* bare Ge(100) slab with p(2×2) dimer buckling, F atom (in F4W; bonded to W; F-W 1.93 Å; one of 2 alike) of the adsorbed product of the step WF5* → WF4* + F* (earlier: WF6 dissociates at its bond to F), adsorbate coverage of 0.78 per nm²: r2SCAN on r2SCAN+rVV10 geometries (remark: the product may have lower forms) Bader atomic charge q(F) in the electronic ground state -0.67 e
* W(110) (clean surface), F atom (bonded to 2 W of the surface; one of 2 alike) of reacted SF4 (split into S (on W) and 4 × F (on W)), adsorbate coverage of 0.88 per nm²: r2SCAN on r2SCAN+rVV10 geometries (remark: other products may be lower) Bader atomic charge q(F) in the electronic ground state -0.72 e, Q_Bader of F (final state, incl. core-hole charge) -0.06 e, core-hole-induced increase in the adsorbate's Bader electron count (overestimates CT) 0.39
* bare β-Ga2O3 (010) surface, F atom (bonded to C; F-C 1.33 Å; one of 3 alike) of intact adsorbed hexafluoroacetylacetone (enol), adsorbate coverage of 0.73 per nm²: r2SCAN on r2SCAN+rVV10 geometries (remark: the surface is metastable, as it has a lower form; at best metastable, as a reacted form is lower; a bond of the surface opens) Bader atomic charge q(F) in the electronic ground state -0.67 e, Q_Bader of F (final state, incl. core-hole charge) 0.07 e, core-hole-induced increase in the adsorbate's Bader electron count (overestimates CT) 0.18, peak-to-peak variation of the initial-state fluorine 1s shift among like atoms 0.06 eV
* pristine InP(110), F atom (bonded to Mo; one of 6 alike) of intact adsorbed MoF6, adsorbate coverage of 0.68 per nm²: r2SCAN on r2SCAN+rVV10 geometries (remark: less sure, as electrons probably drifted into a level that the hole pulls down) Q_Bader of F (final state, incl. core-hole charge) 0.06 e, core-hole-induced increase in the adsorbate's Bader electron count (overestimates CT) 0.63
* hydroxylated MgO(111), with 13.1 bridging OH per nm², F atom (in F5W; bonded to W; accepting 2 H bonds from O; one of 5 alike) of reacted WF6 (split into F5OW (with O from the slab, with no bond to the surface) and F (on Mg)), coverage 1.09 per nm²: r2SCAN on r2SCAN+rVV10 geometries (remark: other products may be lower) Bader atomic charge q(F) in the electronic ground state -0.68 e, Q_Bader of F (final state, incl. core-hole charge) 0.01 e, core-hole-induced increase in the adsorbate's Bader electron count (overestimates CT) 0.15, peak-to-peak variation of the initial-state fluorine 1s shift among like atoms 0.42 eV
* Si(111) slab with every first-layer Si terminated by a single CH3, F atom (bonded to C of the surface) of reacted F2 (split into CH3F (with CH3 from the slab, with no bond to the surface) and F (on Si)), adsorbate coverage of 0.87 per nm²: r2SCAN on r2SCAN+rVV10 geometries (remark: other products may be lower) Bader atomic charge q(F) in the electronic ground state -0.67 e, Q_Bader of F (final state, incl. core-hole charge) 0.07 e, core-hole-induced increase in the adsorbate's Bader electron count (overestimates CT) 0.28
* bare C54-TiSi2(001), F atom (bonded to Ti of the surface) of reacted CF2 (split into CF (on Si and Ti) and F (on Ti)), coverage 0.64 per nm²: r2SCAN on r2SCAN+rVV10 geometries (remark: the thin slab distorts; the surface is metastable, as it has a lower form; other products may be lower) Bader atomic charge q(F) in the electronic ground state -0.68 e, Q_Bader of F (final state, incl. core-hole charge) -0.01 e, core-hole-induced increase in the adsorbate's Bader electron count (overestimates CT) 0.34
* Ir in Fm-3m, F off-centre on a vacant Ir site, 108-site supercell: DFT-r2SCAN partial charge on fluorine from Bader analysis -0.65 e, d_min(F-Ir) 2.28 Å, offset Δr(F) from the lattice site 0.66 Å, nearest-neighbour coordination of fluorine 3, defect relaxation volume -1.3 Å^3, minimum elastic dipole eigenvalue P_min -6.5 eV